DFT results

BiB3O6 (space group Pca21), electrons as charge carriers; HSE06 + SOC; thermoelectric power at 600 K and a carrier density of 1e+18 cm⁻³ -675 μV/K; thermoelectric power at 600 K and a carrier density of 1e+19 cm⁻³ -476 μV/K; thermoelectric power at 600 K and a carrier density of 1e+20 cm⁻³ -280 μV/K; thermoelectric power at 600 K and a carrier density of 1e+21 cm⁻³ -105 μV/K